Relaxed structures from a DFT study of Cd on Ga's site next to a vacancy of P in GaP (F-43m)

They can include metastable forms and reference structures, such as a clean host or a free molecule. Learned potentials proposed many of the starting structures, and made any amorphous part.

A periodic cell (CdGa127P127), relaxed in r2SCAN:
255
Lattice="-10.9039 10.9039 10.9039 10.9039 -10.9039 10.9039 10.9039 10.9039 -10.9039" pbc="T T T"
Ga 10.904 8.178 -8.173
Ga 8.179 10.903 -8.173
P 6.817 6.824 -6.806
P 9.543 9.545 -6.807
P 6.816 12.267 -6.812
Ga 10.904 5.457 -5.452
Ga 8.174 8.196 -5.434
Ga 5.453 10.9 -5.449
P 6.816 4.091 -4.089
P 9.543 6.823 -4.085
P 6.82 9.568 -4.062
Ga 5.455 2.728 -2.724
Ga 16.357 2.729 -2.722
Ga 8.179 5.457 -2.727
Ga 13.63 5.457 -2.727
Ga 5.453 8.181 -2.73
Ga 10.891 8.198 -2.714
Ga 8.147 10.97 -2.661
Ga 5.46 13.586 -2.73
Ga 2.737 16.36 -2.718
P 1.365 1.361 -1.362
P 6.818 1.364 -1.362
P 12.269 1.364 -1.365
P 17.722 1.364 -1.362
P 4.086 4.09 -1.366
P 9.547 4.091 -1.37
P 14.991 4.092 -1.363
P 6.816 6.818 -1.364
P 12.263 6.823 -1.366
P 4.076 9.526 -1.367
P 9.529 9.565 -1.351
P 4.108 14.969 -1.361
P 1.366 17.713 -1.359
P 6.796 12.341 -1.289
Ga 5.453 0.004 0.002
Ga 16.359 0.002 0.002
Ga 2.726 2.727 0.001
Ga 8.181 2.73 -0.003
Ga 13.63 2.727 0.001
Ga -0.002 5.449 0.002
Ga 5.453 5.455 -0.004
Ga 10.904 5.457 -0.002
Ga 2.722 8.17 -0.003
Ga 8.175 8.189 0.002
Ga 5.461 10.899 -0.045
Ga 2.721 13.629 -0.003
P 4.105 12.267 1.337
P 6.817 -1.362 1.361
P 17.72 -1.363 1.365
P -1.356 1.357 1.364
P 4.087 1.364 1.366
P 9.54 1.364 1.36
P 14.99 1.361 1.363
P 1.363 4.088 1.365
P 6.815 4.09 1.363
P 12.266 4.091 1.362
P -1.361 6.817 1.363
P 4.09 6.814 1.363
P 9.541 6.818 1.361
P 1.37 9.547 1.359
P 6.816 9.553 1.362
P 1.362 14.991 1.361
P -1.364 17.72 1.365
Ga 2.726 -0.001 2.731
Ga 8.175 0.004 2.724
Ga 13.626 -0.005 2.726
Ga 0 2.724 2.73
Ga 5.448 2.729 2.73
Ga 10.902 2.728 2.722
Ga 16.357 2.723 2.729
Ga -2.723 5.451 2.729
Ga 2.728 5.452 2.726
Ga 8.181 5.455 2.725
Ga 13.632 5.452 2.726
Ga 0.005 8.182 2.727
Ga 5.462 8.182 2.715
Ga 10.908 8.181 2.724
Ga 2.735 10.91 2.73
Ga 8.223 10.899 2.716
Ga -0.005 13.633 2.724
Ga 5.479 13.6 2.699
Ga 2.729 16.35 2.718
Ga -2.73 16.36 2.73
P 4.131 14.992 4.047
P 4.092 -1.372 4.085
P 9.536 -1.366 4.082
P 14.992 -1.366 4.088
P 1.359 1.36 4.097
P 6.812 1.364 4.09
P 12.26 1.361 4.083
P -1.363 4.088 4.092
P 4.08 4.086 4.097
P 9.543 4.09 4.091
P 14.994 4.089 4.088
P -4.089 6.814 4.088
P 1.366 6.815 4.087
P 6.815 6.814 4.088
P 12.27 6.814 4.089
P -1.361 9.548 4.083
P 4.094 9.542 4.083
P 9.545 9.526 4.102
P -4.09 12.264 4.091
P 1.366 12.271 4.083
P 6.841 12.266 4.073
P -1.364 14.996 4.09
P 1.372 17.716 4.085
Ga 8.183 -2.747 5.43
Ga 13.629 -2.728 5.449
Ga 10.902 -0.002 5.45
Ga 13.626 2.723 5.444
Ga 5.452 5.452 5.449
Ga -2.723 8.182 5.444
Ga 2.728 8.179 5.449
Ga 0.002 10.906 5.45
Ga 5.447 10.91 5.443
Ga 2.745 13.624 5.433
Ga 2.723 -2.723 5.455
Ga -0.012 0.012 5.472
Ga 5.447 -0.001 5.452
Ga -2.729 2.729 5.463
Ga 2.708 2.73 5.469
Ga 8.177 2.727 5.452
Ga -5.441 5.441 5.457
Ga 0.004 5.451 5.455
Ga 10.909 5.453 5.456
Ga 8.181 8.17 5.455
Ga -5.453 10.899 5.456
Ga -2.728 13.631 5.452
P 6.817 -6.817 6.816
P 4.092 -4.092 6.806
P 9.536 -4.095 6.811
P 14.992 -4.09 6.812
P 1.359 -1.359 6.818
P 6.813 -1.38 6.798
P 12.262 -1.367 6.81
P -1.375 1.375 6.839
P 4.081 1.36 6.818
P 9.54 1.361 6.812
P 14.98 1.359 6.8
P -4.088 4.089 6.827
P 1.336 4.084 6.841
P 6.813 4.088 6.815
P 12.275 4.086 6.821
P -6.809 6.809 6.816
P -1.359 6.828 6.8
P 4.09 6.815 6.812
P 9.543 6.809 6.821
P -4.086 9.533 6.821
P 1.367 9.546 6.81
P 6.818 9.547 6.807
P -6.809 12.265 6.821
P -1.361 12.268 6.813
P 4.095 12.271 6.812
P 1.379 14.995 6.799
Ga 10.904 -8.18 8.178
Ga 8.175 -5.453 8.182
Ga 13.626 -5.451 8.172
Ga 5.447 -2.726 8.177
Ga 10.902 -2.728 8.175
Ga 2.706 0.012 8.19
Ga 8.176 -0.009 8.168
Ga 13.631 -0.006 8.171
Ga 5.447 2.724 8.177
Ga 10.904 2.724 8.178
Ga -0.065 2.757 8.242
Ga -2.681 5.444 8.173
Ga 8.176 5.449 8.179
Ga 2.723 5.451 8.174
Ga -5.456 8.168 8.185
Ga 0.006 8.177 8.172
Ga 5.451 8.181 8.173
Ga 10.906 8.176 8.18
Ga -8.176 10.901 8.18
Ga -2.724 10.904 8.178
Ga 2.728 10.906 8.176
Ga 8.18 10.904 8.178
Ga 0.008 13.631 8.169
P 9.54 -6.818 9.542
P 6.812 -4.087 9.541
P 12.26 -4.095 9.539
P 4.081 -1.359 9.538
P 9.54 -1.365 9.538
P 6.813 1.356 9.534
P 12.268 1.36 9.537
P 4.086 4.088 9.54
P 9.54 4.086 9.541
P -4.064 6.797 9.542
P 1.378 6.828 9.536
P 6.814 6.817 9.538
P -6.809 9.538 9.545
P -1.359 9.54 9.537
P 4.095 9.548 9.539
P 9.543 9.539 9.542
P 1.339 1.375 9.553
P -1.435 4.108 9.613
Ga 8.181 -8.181 10.907
Ga 5.448 -5.448 10.907
Ga 2.708 -2.708 10.908
Ga 8.177 -2.726 10.905
Ga 5.447 0 10.902
Ga 10.904 0 10.901
Ga -0.066 0.066 10.935
Ga 2.715 2.729 10.906
Ga 8.174 2.723 10.901
Ga -5.41 5.413 10.886
Ga 0.004 5.444 10.859
Ga 5.449 5.451 10.9
Ga 10.899 5.451 10.906
Ga -8.157 8.157 10.898
Ga -2.723 8.182 10.901
Ga 2.734 8.182 10.901
Ga 8.176 8.178 10.904
Ga -10.895 10.895 10.905
Ga 0 10.904 10.902
Cd -3.204 3.208 11.382
P -1.365 6.797 12.241
P 6.815 -6.815 12.268
P 4.08 -4.08 12.264
P 6.813 -1.363 12.266
P 1.336 -1.336 12.262
P -1.437 1.437 12.285
P 4.086 1.363 12.265
P 9.54 1.364 12.264
P 1.35 4.089 12.266
P 6.814 4.089 12.267
P -6.77 6.77 12.264
P 4.089 6.814 12.267
P -9.524 9.524 12.268
P 1.356 9.533 12.263
Ga 5.451 -2.728 13.63
Ga 2.723 -0.004 13.628
Ga 8.176 0.002 13.626
Ga 0.004 2.682 13.622
Ga 5.449 2.723 13.629
Ga -2.71 5.411 13.586
Ga 2.721 5.441 13.619
Ga -5.445 8.174 13.623
Ga -0.008 8.167 13.633
Ga 5.452 8.176 13.63
P -4.086 6.77 14.947
P 4.09 -1.366 14.993
P 1.378 1.359 15.006
P -1.366 4.065 14.973
P 4.089 4.089 14.991
P 1.362 6.809 14.987
Ga -0.008 5.456 16.345
Ga 2.729 -2.728 16.356
Ga 0.006 -0.006 16.354
Ga -2.723 2.725 16.36
Ga 2.734 2.723 16.359
Ga -5.444 5.446 16.352
Ga 5.452 5.452 16.353
P 1.367 -1.367 17.723
P -1.359 1.36 17.717
P 1.356 4.086 17.71

A periodic cell (CdGa127P127), relaxed in HSE06:
255
Lattice="-10.9302 10.9302 10.9302 10.9302 -10.9302 10.9302 10.9302 10.9302 -10.9302" pbc="T T T"
Ga 8.222 10.912 -8.222
P 9.589 9.568 -6.851
P 6.868 12.3 -6.868
P 12.3 6.815 -6.815
Ga 5.467 5.467 -5.467
Ga 8.194 8.207 -5.476
Ga 5.482 10.925 -5.482
P 6.832 4.1 -4.101
P 12.298 4.093 -4.091
P 4.103 6.837 -4.103
P 9.566 6.839 -4.107
P 6.837 9.569 -4.102
P 4.113 12.299 -4.113
Ga 10.927 2.729 -2.729
Ga 16.406 2.735 -2.723
Ga 2.738 5.464 -2.738
Ga 8.197 5.47 -2.738
Ga 13.665 5.463 -2.73
Ga 5.467 8.2 -2.734
Ga 10.931 8.198 -2.732
Ga 2.74 10.932 -2.74
Ga 8.198 10.933 -2.727
Ga 5.463 13.667 -2.731
Ga 2.72 16.415 -2.72
P 6.827 1.365 -1.366
P 12.295 1.364 -1.365
P 4.115 4.115 -1.37
P 9.562 4.102 -1.368
P 15.032 4.092 -1.361
P 1.369 6.829 -1.369
P 6.837 6.839 -1.368
P 12.298 6.83 -1.365
P 4.1 9.565 -1.368
P 9.566 9.565 -1.365
P 1.371 12.298 -1.371
P 6.829 12.299 -1.365
P 4.094 15.037 -1.368
P 1.354 17.785 -1.354
P 1.309 1.393 -1.309
Ga 5.454 0.002 0.003
Ga 16.391 -0.001 -0.001
Ga 2.74 2.726 -0.044
Ga 8.194 2.732 -0.003
Ga 13.657 2.732 0.003
Ga 0.001 5.469 -0.001
Ga 5.474 5.47 -0.002
Ga 10.928 5.466 0.001
Ga 2.732 8.197 -0.001
Ga 8.2 8.2 0.003
Ga 0.002 10.934 -0.002
Ga 5.464 10.931 0.003
Ga 2.732 13.668 0
Ga -0.003 16.406 0.003
Cd -0.417 0.417 0.417
P 1.361 4.079 1.341
P 6.827 -1.367 1.366
P 12.295 -1.365 1.364
P 1.308 -1.309 1.394
P 4.086 1.366 1.366
P 9.562 1.366 1.367
P 15.027 1.365 1.365
P 6.831 4.098 1.367
P 12.295 4.1 1.37
P -1.365 6.833 1.365
P 4.091 6.823 1.364
P 9.564 6.832 1.369
P 1.365 9.565 1.364
P 6.828 9.562 1.368
P -1.367 12.298 1.367
P 4.098 12.299 1.366
P 1.366 15.032 1.366
P -1.366 17.773 1.366
Ga 10.927 -2.73 2.73
Ga 16.406 -2.724 2.736
Ga 2.74 -0.045 2.727
Ga 8.194 -0.003 2.733
Ga 13.657 0.002 2.732
Ga 0.016 2.707 2.707
Ga 5.46 2.722 2.723
Ga 10.926 2.736 2.736
Ga 16.393 2.728 2.728
Ga -2.728 5.467 2.728
Ga 2.723 5.454 2.736
Ga 8.197 5.463 2.734
Ga 13.661 5.466 2.738
Ga -0.003 8.203 2.732
Ga 5.46 8.192 2.734
Ga 10.931 8.198 2.738
Ga -2.736 10.934 2.736
Ga 2.729 10.932 2.73
Ga 8.198 10.927 2.736
Ga 0.003 13.666 2.733
Ga 5.467 13.663 2.733
Ga -2.723 16.4 2.723
Ga 2.736 16.398 2.733
Ga 0.044 19.12 2.726
P 6.832 -4.102 4.101
P 12.298 -4.091 4.093
P 4.115 -1.37 4.115
P 9.562 -1.369 4.102
P 15.032 -1.362 4.093
P 1.361 1.341 4.079
P 6.831 1.366 4.099
P 12.295 1.369 4.101
P -1.37 4.061 4.062
P 4.096 4.093 4.094
P 9.565 4.106 4.107
P 15.035 4.097 4.098
P -4.098 6.825 4.098
P 1.361 6.828 4.093
P 6.829 6.828 4.098
P 12.298 6.835 4.107
P -1.37 9.565 4.101
P 4.091 9.562 4.093
P 9.564 9.564 4.103
P -4.107 12.294 4.107
P 1.368 12.297 4.102
P 6.832 12.297 4.099
P -1.367 15.029 4.099
P 4.101 15.028 4.101
P -4.094 17.764 4.094
Ga 0.005 5.448 5.448
Ga 5.467 -5.468 5.468
Ga 2.738 -2.739 5.465
Ga 8.197 -2.738 5.471
Ga 13.665 -2.73 5.464
Ga 0.001 -0.001 5.47
Ga 5.473 -0.002 5.471
Ga 10.928 0.001 5.466
Ga -2.728 2.728 5.468
Ga 2.723 2.735 5.454
Ga 8.197 2.733 5.463
Ga 13.661 2.737 5.467
Ga -5.47 5.469 5.47
Ga 5.463 5.462 5.463
Ga 10.925 5.481 5.481
Ga -2.738 8.198 5.467
Ga 2.73 8.195 5.464
Ga 8.197 8.194 5.468
Ga -5.481 10.935 5.481
Ga -0.001 10.932 5.466
Ga 5.459 10.928 5.457
Ga -2.734 13.663 5.463
Ga 2.738 13.663 5.471
Ga 0.002 16.386 5.471
P 12.3 -6.816 6.815
P 4.103 -4.103 6.837
P 9.566 -4.108 6.839
P 1.369 -1.369 6.83
P 6.837 -1.368 6.84
P 12.298 -1.365 6.83
P -1.365 1.365 6.834
P 4.091 1.364 6.823
P 9.564 1.369 6.832
P -4.098 4.097 6.826
P 1.361 4.093 6.829
P 6.829 4.097 6.829
P 12.298 4.107 6.836
P -6.836 6.836 6.836
P -1.369 6.817 6.817
P 4.093 6.827 6.828
P -4.107 9.562 6.836
P 1.365 9.562 6.83
P 6.815 9.56 6.815
P -1.369 12.296 6.832
P 4.107 12.294 6.839
P 9.567 6.854 6.855
P -6.855 12.293 6.855
Ga 8.194 -5.477 8.207
Ga 5.467 -2.735 8.201
Ga 10.931 -2.733 8.199
Ga 2.732 -0.002 8.198
Ga 8.2 0.002 8.201
Ga -0.003 2.732 8.203
Ga 5.46 2.733 8.193
Ga 10.931 2.737 8.198
Ga -2.738 5.466 8.199
Ga 2.73 5.463 8.196
Ga 8.197 5.468 8.194
Ga -5.485 8.21 8.21
Ga -0.002 8.19 8.191
Ga 5.465 8.191 8.192
Ga -2.738 10.929 8.198
Ga 2.732 10.929 8.199
Ga 8.204 10.886 8.19
Ga -5.468 13.663 8.194
Ga 10.899 8.256 8.256
Ga -8.256 10.961 8.256
P 9.589 -6.852 9.569
P 6.837 -4.102 9.569
P 4.1 -1.368 9.565
P 9.566 -1.365 9.566
P 1.365 1.364 9.566
P 6.828 1.367 9.562
P -1.37 4.1 9.566
P 4.091 4.093 9.563
P 9.564 4.102 9.564
P -4.107 6.835 9.563
P 1.365 6.83 9.563
P 6.815 6.815 9.56
P -6.855 9.575 9.576
P -1.369 9.558 9.559
P 4.1 9.561 9.561
P 9.536 9.621 9.622
P 6.851 12.271 9.569
Ga 8.224 -8.224 10.915
Ga 5.482 -5.483 10.925
Ga 2.74 -2.74 10.932
Ga 8.198 -2.728 10.933
Ga 0.002 -0.002 10.935
Ga 5.464 0.002 10.931
Ga -2.736 2.736 10.935
Ga 2.729 2.729 10.933
Ga 8.198 2.736 10.928
Ga -5.481 5.481 10.935
Ga -0.001 5.466 10.933
Ga 5.459 5.456 10.928
Ga -2.738 8.198 10.93
Ga 2.732 8.198 10.929
Ga 8.204 8.189 10.886
Ga -0.005 10.928 10.928
Ga -8.256 8.256 10.961
P 6.869 -6.869 12.3
P 4.113 -4.114 12.299
P 1.371 -1.372 12.299
P 6.829 -1.365 12.3
P -1.367 1.366 12.299
P 4.098 1.365 12.299
P -4.107 4.106 12.295
P 1.368 4.102 12.298
P 6.832 4.098 12.297
P -1.369 6.832 12.296
P 4.107 6.839 12.294
P -6.855 6.854 12.294
P 6.851 9.568 12.272
Ga 5.463 -2.732 13.668
Ga 2.732 -0.001 13.668
Ga 0.003 2.732 13.667
Ga 5.467 2.733 13.664
Ga -2.734 5.463 13.664
Ga 2.738 5.47 13.664
Ga -5.468 8.194 13.663
P 4.094 -1.368 15.037
P 1.366 1.365 15.033
P -1.367 4.098 15.029
P 4.101 4.1 15.028
Ga 2.72 -2.72 16.415
Ga -0.003 0.002 16.407
Ga -2.723 2.722 16.401
Ga 2.736 2.732 16.399
Ga 0.002 5.47 16.387
P 1.354 -1.355 17.785
P -1.366 1.366 17.774
P -4.094 4.093 17.764
Ga 0.044 2.726 19.12

A periodic cell (CdGa127P127, charge -1, net moment 1 μB), relaxed in r2SCAN:
255
Lattice="-10.9039 10.9039 10.9039 10.9039 -10.9039 10.9039 10.9039 10.9039 -10.9039" pbc="T T T"
Cd 11.37 10.375 -10.375
P 9.607 12.184 -9.516
Ga 10.881 8.311 -8.312
Ga 8.174 10.937 -8.165
P 12.219 6.885 -6.885
P 9.505 9.541 -6.808
Ga 10.904 5.49 -5.49
Ga 13.607 8.177 -5.487
Ga 10.894 10.893 -5.481
Ga 8.171 13.634 -5.454
Ga 8.164 8.181 -5.449
P 6.82 4.096 -4.096
P 12.264 4.111 -4.111
P 9.539 6.821 -4.095
P 6.8 9.545 -4.081
P 12.262 9.541 -4.103
P 4.078 12.276 -4.077
Ga 5.455 2.736 -2.736
Ga 10.91 2.74 -2.74
Ga 16.377 2.713 -2.713
Ga 8.182 5.458 -2.731
Ga 13.635 5.455 -2.736
Ga 5.444 8.181 -2.721
Ga 10.905 8.182 -2.734
Ga 2.719 10.908 -2.719
Ga 8.176 10.908 -2.734
Ga 5.445 13.642 -2.719
Ga 2.719 16.404 -2.682
P 6.834 1.378 -1.378
P 12.269 1.371 -1.371
P 4.104 4.106 -1.37
P 9.548 4.097 -1.368
P 15 4.088 -1.369
P 1.36 6.809 -1.36
P 6.82 6.823 -1.365
P 12.271 6.818 -1.369
P 4.082 9.544 -1.356
P 9.541 9.545 -1.368
P 1.359 12.274 -1.359
P 6.813 12.273 -1.364
P 4.081 15.007 -1.353
P 1.372 1.281 -1.281
P 17.741 1.349 -1.349
P 1.365 17.793 -1.302
Ga 2.724 2.721 -0.053
Ga 5.474 0.019 -0.019
Ga 10.909 0.004 -0.004
Ga 16.368 -0.007 0.007
Ga 8.188 2.734 -0.005
Ga 13.635 2.729 -0.003
Ga 19.148 2.652 0.038
Ga 0.003 5.433 0.005
Ga 5.458 5.46 -0.004
Ga 10.909 5.458 -0.003
Ga 2.721 8.174 0.002
Ga 8.18 8.184 -0.002
Ga 5.451 10.908 0.001
Ga 2.72 13.639 0.008
Ga -0.01 16.385 0.011
P 4.106 1.383 1.325
P 6.818 -1.358 1.359
P 12.269 -1.362 1.362
P 17.73 -1.364 1.364
P 9.546 1.365 1.361
P 14.994 1.366 1.361
P 1.365 4.067 1.359
P 6.821 4.093 1.358
P 12.27 4.093 1.361
P 17.743 4.061 1.358
P 4.088 6.814 1.364
P 9.543 6.819 1.362
P 1.361 9.543 1.364
P 6.815 9.544 1.365
P 12.265 9.54 1.361
P 4.09 12.273 1.365
P 1.358 15.007 1.363
Ga 2.697 -0.068 2.544
Ga 5.453 -2.724 2.725
Ga 10.908 -2.729 2.729
Ga 16.361 -2.717 2.717
Ga 8.182 -0.003 2.722
Ga 13.632 0.008 2.728
Ga -0.032 2.706 2.719
Ga 5.455 2.725 2.719
Ga 10.907 2.728 2.724
Ga 16.355 2.732 2.728
Ga -2.727 5.442 2.725
Ga 2.716 5.439 2.711
Ga 8.18 5.455 2.726
Ga 13.628 5.46 2.728
Ga -0.003 8.173 2.722
Ga 5.451 8.177 2.727
Ga 10.901 8.182 2.731
Ga 2.73 10.905 2.728
Ga 8.177 10.907 2.732
Ga 0.001 13.638 2.722
Ga 5.449 13.64 2.732
Ga 2.703 16.391 2.727
P 4.044 -1.361 4.028
P 1.365 1.302 4.014
P 6.816 -4.088 4.088
P 12.264 -4.097 4.097
P 17.71 -4.088 4.088
P 9.544 -1.364 4.091
P 14.99 -1.361 4.089
P 6.814 1.36 4.081
P 12.269 1.373 4.097
P 17.695 1.37 4.104
P -1.361 4.093 4.096
P 4.085 4.08 4.078
P 9.542 4.087 4.087
P 14.988 4.097 4.092
P -4.089 6.814 4.089
P 1.363 6.811 4.083
P 6.814 6.815 4.09
P 12.266 6.821 4.093
P -1.361 9.542 4.085
P 4.097 9.545 4.096
P 9.54 9.544 4.095
P 1.367 12.273 4.086
P 6.817 12.274 4.096
P -1.365 14.999 4.083
P 4.079 15.014 4.08
Ga 16.351 -5.448 5.448
Ga 5.424 -0.004 5.415
Ga 2.719 2.682 5.404
Ga 8.175 2.723 5.448
Ga 5.446 5.445 5.445
Ga -2.724 8.178 5.449
Ga 2.725 8.176 5.444
Ga -5.446 10.908 5.444
Ga 0.005 10.906 5.446
Ga -2.722 13.635 5.446
Ga 2.731 13.64 5.449
Ga 5.454 -5.453 5.453
Ga 10.91 -5.47 5.47
Ga 8.181 -2.732 5.454
Ga 13.629 -2.724 5.45
Ga 10.905 0.003 5.454
Ga 16.342 0.007 5.461
Ga 13.626 2.746 5.468
Ga -5.458 5.459 5.459
Ga -0.002 5.452 5.451
Ga 10.901 5.453 5.452
Ga 8.177 8.179 5.462
Ga 5.47 10.901 5.469
P 6.818 -6.818 6.819
P 12.261 -6.841 6.841
P 4.079 -4.08 6.794
P 9.541 -4.098 6.822
P 14.989 -4.086 6.814
P 6.799 -1.363 6.793
P 12.265 -1.363 6.818
P -1.361 1.361 6.801
P 4.081 1.353 6.8
P 9.541 1.367 6.815
P -4.093 4.095 6.819
P 1.364 4.064 6.787
P 6.811 4.085 6.809
P 12.268 4.117 6.84
P -6.819 6.826 6.824
P -1.362 6.817 6.817
P 4.085 6.812 6.807
P 9.543 6.808 6.811
P -4.083 9.546 6.811
P 1.366 9.543 6.811
P 6.839 9.546 6.843
P -6.799 12.274 6.797
P -1.356 12.272 6.807
P 4.096 12.273 6.816
Ga 10.946 -8.249 8.249
Ga 8.192 -5.476 8.193
Ga 13.629 -5.455 8.174
Ga 5.449 -2.732 8.167
Ga 10.904 -2.731 8.181
Ga 2.72 -0.008 8.168
Ga 8.168 -0.001 8.166
Ga -0.004 2.722 8.167
Ga 5.445 2.719 8.166
Ga 10.9 2.737 8.182
Ga 2.722 5.436 8.158
Ga -2.729 5.456 8.181
Ga 8.171 5.455 8.174
Ga -5.449 8.185 8.179
Ga 0.003 8.18 8.176
Ga 5.451 8.176 8.172
Ga 10.872 8.185 8.198
Ga -2.716 10.909 8.17
Ga 2.731 10.907 8.175
Ga -8.18 10.957 8.183
Ga 8.245 10.866 8.252
P 6.817 -4.096 9.534
P 4.09 -1.365 9.535
P 9.534 -1.363 9.535
P 1.359 1.359 9.534
P 6.813 1.364 9.535
P -1.363 4.089 9.537
P 4.078 4.077 9.532
P 9.542 4.103 9.542
P -4.089 6.823 9.544
P 1.365 6.807 9.531
P 6.791 6.8 9.534
P -1.358 9.543 9.539
P 4.09 9.543 9.538
P -6.798 9.579 9.521
P 9.553 -6.846 9.555
P 9.607 9.516 9.624
Ga 5.47 -5.469 10.907
Ga 2.73 -2.728 10.903
Ga 8.177 -2.732 10.9
Ga -0.004 0.002 10.903
Ga 5.451 -0.001 10.9
Ga 10.899 0.001 10.901
Ga -2.736 2.738 10.905
Ga 2.719 2.719 10.9
Ga 8.176 2.734 10.899
Ga 5.438 5.443 10.897
Ga -5.48 5.489 10.908
Ga 0.002 5.45 10.901
Ga -2.722 8.182 10.907
Ga 2.728 8.176 10.896
Ga 8.174 8.165 10.871
Ga -8.207 8.359 10.972
P 4.097 -4.096 12.263
P 9.54 -4.095 12.264
P 6.815 -1.364 12.264
P -1.37 1.369 12.267
P 4.082 1.357 12.264
P 9.541 1.368 12.263
P -4.105 4.11 12.267
P 1.361 4.086 12.267
P 6.8 4.081 12.262
P -1.36 6.813 12.268
P 4.086 6.815 12.264
P 9.505 6.808 12.267
P -6.86 6.876 12.265
Ga 5.451 -2.727 13.63
Ga 2.721 -0.002 13.634
Ga 8.18 0.002 13.623
Ga 0 2.723 13.635
Ga 5.444 2.721 13.627
Ga -2.723 5.45 13.636
Ga 8.164 5.449 13.627
Ga 2.725 5.454 13.628
P 4.088 -1.364 14.994
P 1.36 1.36 14.998
P 6.82 1.365 14.985
P -1.363 4.082 15.002
P 4.085 4.09 14.99
Ga 2.716 -2.711 16.369
Ga 0.003 -0.005 16.375
Ga -2.712 2.711 16.38
Ga 2.725 2.73 16.359
P 1.365 -1.359 17.741
P -1.351 1.349 17.75
